DFT results

Calculations on N_i in 4H-AlN with r2SCAN with HSE06 band edges (remark: further charges may be stable) yield a (+2/+3) thermodynamic transition level above the valence band edge of 0.23 eV. With r²SCAN, we obtain for Ca2LaPt (Pnma) a La NQCC (absolute value) of 31.5 MHz, a max. NQR freq. (La) of 6.48 MHz, a V_zz(Pt) of -22.5 ×10²¹ V/m² and a η_Q(Pt) of 0.84.